Simulation summary

With r2SCAN+rVV10, we obtain for VMn₂S₄ in C2/m, #12 (remark: the magnetic order is undecided) a maximum local magnetic moment of 4.21 μB, a μ0M of 0.66 T and a magnitude of the spin polarization at the Fermi level of 67 %. Calculations on Ru₂CaO₆ in P3̄1m, #162 with r2SCAN yield a maximum local magnetic moment of 1.43 μB, a μ0M of 0.00 T and an E(lowest non-FM order) − E(FM) of -159 meV per magnetic atom. With r2SCAN, we obtain for LaMoGa in Pmma (remark: the magnetic order is undecided) a maximum local magnetic moment of 0.10 μB, a μ0M of 0.01 T and a magnitude of the spin polarization at the Fermi level of 15 %. Calculations on ZnFeIn2Ga2O7N in P3m1 with r2SCAN+U yield a maximum local magnetic moment of 3.82 μB and an E(lowest non-FM order) − E(FM) of -199 meV per magnetic atom. Calculations on CaCoSi in P4/nmm with r2SCAN yield a maximum local magnetic moment of 0.88 μB, a μ0M of 0.00 T, a magnitude of the spin polarization at the Fermi level of 0.00 % and an E(lowest non-FM order) − E(FM) of -24 meV per magnetic atom. Calculations on Rh₂Mn₂S₅ in Pbcn, #60 with r2SCAN+rVV10 yield a maximum local magnetic moment of 4.02 μB, a μ0M of 0.00 T and an E(lowest non-FM order) − E(FM) of -129 meV per magnetic atom. Calculations on Mn2VS3 in Immm with r2SCAN+rVV10 yield a maximum local magnetic moment of 4.24 μB, a μ0M of 0.00 T and an E(lowest non-FM order) − E(FM) of -136 meV per magnetic atom. With r2SCAN, we obtain for Ni₂NbHf in C2/m, #12 (remark: the magnetic order is undecided) a maximum local magnetic moment of 0.18 μB, a μ0M of 0.09 T, a magnitude of the spin polarization at the Fermi level of 18 % and an E(lowest non-FM order) − E(FM) of 0.0 meV per magnetic atom. With r2SCAN, we obtain for Fe₈ZrLuB₂ in P6/mmm, #191 a maximum local magnetic moment of 2.75 μB, a μ0M of 1.27 T, a magnitude of the spin polarization at the Fermi level of 17 % and an E(lowest non-FM order) − E(FM) of 15 meV per magnetic atom. Calculations on Co₂Fe₆VO₂₀P₃ in Pm, #6 with r2SCAN+U yield a maximum local magnetic moment of 3.91 μB, a μ0M of 0.06 T and an E(lowest non-FM order) − E(FM) of -79 meV per magnetic atom. Calculations on Sc₃O₅ in P1, #1 with r2SCAN yield a maximum local magnetic moment of 0.31 μB and an E(lowest non-FM order) − E(FM) of -7 meV per magnetic atom. With r2SCAN+U, we obtain for NiZnO₂ in C2/m, #12 a maximum local magnetic moment of 1.69 μB, a μ0M of 0.00 T and an E(lowest non-FM order) − E(FM) of -18 meV per magnetic atom. With r2SCAN, we obtain for Ba4SnIr2O12 in R-3m (remark: the magnetic order is undecided) a maximum local magnetic moment of 0.99 μB and a μ0M of 0.00 T. Calculations on Ru₂Co₄MnB₅ in P3̄m1, #164 with r2SCAN yield a maximum local magnetic moment of 3.92 μB, a μ0M of 0.00 T, a magnitude of the spin polarization at the Fermi level of 0.00 % and an E(lowest non-FM order) − E(FM) of -95 meV per magnetic atom. With r2SCAN+rVV10, we obtain for CrPoI in P3̄m1, #164 a maximum local magnetic moment of 3.42 μB, a μ0M of 0.00 T and an E(lowest non-FM order) − E(FM) of -17 meV per magnetic atom. Calculations on Ni2PtO4 in Cmmm with HSE06 yield a maximum local magnetic moment of 1.71 μB, a μ0M of 0.00 T and an E(lowest non-FM order) − E(FM) of -79 meV per magnetic atom. Calculations on FeMnLu₂O₆ in P2₁/c, #14 with r2SCAN yield a maximum local magnetic moment of 3.82 μB, a μ0M of 0.43 T and an E(lowest non-FM order) − E(FM) of -107.2 meV per magnetic atom. With r2SCAN, we obtain for LiFe4N4 in P-43m a maximum local magnetic moment of 3.32 μB, a μ0M of 0.00 T, a magnitude of the spin polarization at the Fermi level of 0.00 % and an E(lowest non-FM order) − E(FM) of -408 meV per magnetic atom. With r2SCAN+U, we obtain for Ni₂Y₂O₅ in Pmc2₁, #26 a maximum local magnetic moment of 1.67 μB, a μ0M of 0.00 T and an E(lowest non-FM order) − E(FM) of -78 meV per magnetic atom. Calculations on Cu3ZrO5 in P21 with r2SCAN yield a maximum local magnetic moment of 0.58 μB, a μ0M of 0.00 T and an E(lowest non-FM order) − E(FM) of -62 meV per magnetic atom. With r2SCAN, we obtain for Ru₂Cu₂O₅ in P1̄, #2 a maximum local magnetic moment of 1.15 μB, a μ0M of 0.09 T, a magnitude of the spin polarization at the Fermi level of 4 % and an E(lowest non-FM order) − E(FM) of -37 meV per magnetic atom. With r2SCAN, we obtain for Ga₄CoV₅ in P4/m, #83 a maximum local magnetic moment of 1.67 μB, a μ0M of 0.00 T, a magnitude of the spin polarization at the Fermi level of 0.00 % and an E(lowest non-FM order) − E(FM) of -26 meV per magnetic atom. With r2SCAN, we obtain for VRhGa2 in P4/mmm a maximum local magnetic moment of 1.98 μB, a μ0M of 0.00 T, a magnitude of the spin polarization at the Fermi level of 0.00 % and an E(lowest non-FM order) − E(FM) of -73 meV per magnetic atom. Calculations on Ga₂Co₃ in P4/mmm, #123 with r2SCAN+rVV10 (remark: the magnetic order is undecided) yield a maximum local magnetic moment of 2.19 μB, a μ0M of 0.49 T, a magnitude of the spin polarization at the Fermi level of 31 % and an E(lowest non-FM order) − E(FM) of 73 meV per magnetic atom.